DFT results

cubic silver (Fm-3m, no. 225), N–vacancy complex, N next to 5 Ag
functional: r²SCAN
lowest of the three local vibrational mode energies of N (host atoms fixed): 25 meV
intermediate ħω of the three localized N modes in a rigid host lattice: 50 meV
energy of the highest of the three local vibrational modes of N in a frozen host lattice: 50 meV